a-InZnO (In:Zn = 1:2), Zn atom (bonded to 4 O; to 5 O without the defect; 3.48 Å from the defect) at an O vacancy (charge 0; the missing O was bonded to 2 In and 2 Zn; nearest metals Zn at 1.7 Å, In at 1.8 Å, In at 2.1 Å, Zn at 2.9 Å and Zn at 3.5 Å) by r2SCAN (remark: not checked against measurements; a learned potential made the glass; it may ionize in a larger cell; with the core hole its sign may differ) => initial-state contribution to the Zn 1s binding energy shift from the average over Zn atoms in the defect-free film 0.00 eV, initial-state Zn 1s core-level binding energy shift relative to the same atom in the defect-free structure 0.01 eV
one Sn atom filling a single Si vacancy in the uppermost plane of the Co/Si-terminated CoSi (100) facet by RPBE on rescaled rev-vdW-DF2 geometries (remark: the same calculation in rev-vdW-DF2 missed its lab check on pure metals) => segregation energy relative to the equivalent site 4.4 Å below the surface (negative if this site is favored) -2.17 eV
CaCu₂Ge₂ (calcium copper germanide) [#139] by PBEsol (remark: not checked against measurements) => Sharvin conductance per unit area through the (001) plane 0.717 ×10¹⁵ S/m², Sharvin conductance per unit area through the (100) plane 0.550 ×10¹⁵ S/m², Sharvin conductance per unit area through the (110) plane 0.552 ×10¹⁵ S/m², Sharvin conductance per unit area through the (101) plane 0.586 ×10¹⁵ S/m², Sharvin conductance per unit area through the (111) plane 0.567 ×10¹⁵ S/m², mean ballistic G/A, averaged over all planes 0.616 ×10¹⁵ S/m²
Cu (111), bare, tricarbonyl(trimethylenemethane)ruthenium adsorbed on a full inhibitor layer of 1,3-dimethylimidazol-2-ylidene (bound by IMe → C5H7N2* + ½ H2; 3.4 per nm²), less one molecule per cell,, 1.48 nm² cell by r2SCAN+rVV10 (remark: not checked against measurements) => energy of molecular adsorption, with negative values meaning bound -0.58 eV
SiIOH* → OH* + SiI* on Si-terminated tetragonal WSi₂(112) by harmonic transition-state theory on RPBE//rev-vdW-DF2 => log10 k_f(200 °C) in s⁻¹ 8.0, log10 k_f(300 °C) in s⁻¹ 8.7, log10 k_f(400 °C) in s⁻¹ 9.3, log10 of the backward rate constant in site⁻¹ s⁻¹ at 300 °C and unit coverages 5.6
the gas-phase reaction [MoBr5]2 → 2 MoBr5 by ωB97M-V//PBE0-D3(BJ) (remark: not checked against measurements; a ground state's spin is unsure) => dissociation enthalpy at 298 K 38.0 kJ/mol, reaction Gibbs free energy at 298 K and 1 bar -28 kJ/mol, reaction Gibbs free energy at 500 K and 1 bar -76 kJ/mol, reaction Gibbs free energy at 700 K and 1 bar -123 kJ/mol
cubic gallium monophosphide, Ge_P, charge -1, no free-carrier scattering, 1e20 defects/cm³ by PBEsol (partly with r2SCAN force constants) + T-matrix and Boltzmann transport (remark: the same calculation in r2SCAN missed its lab check on dopants that give free carriers; the defect's scattering is probably a little low) => κ_ph at room temperature for a 20 nm phonon-boundary scattering length 6.86 W/m-K, κ_ph at room temperature for a 100 nm phonon-boundary scattering length 15.4 W/m-K, κ_ph at room temperature for a 1000 nm phonon-boundary scattering length 32.1 W/m-K
OH⁻-mediated Si–O bond scission in the SiO₂ model cluster Si(OH)₃-OSi(OH)₃ in water, 2 further explicit waters, etchant at 1 mol/L, associative path by DLPNO-CCSD(T)/CBS//B3LYP-D4 plus ωB97M-V/SMD solvation (remark: this method missed its lab check) => complexation free energy at 25 °C (reactant complex minus separated reactants) -36.7 kJ/mol, free energy of TS1 (Si–O formation with H transfer) relative to the isolated reactants at 25 °C 11.1 kJ/mol, ΔG of the adduct intermediate with respect to the separate reactants at 25 °C -13.1 kJ/mol, ΔG(isolated reactants → transition state 2) for cleavage of the Si–O bond at 25 °C 3.8 kJ/mol, relative Gibbs energy of the post-reaction complex (25 °C, separated reactants as zero) -28.4 kJ/mol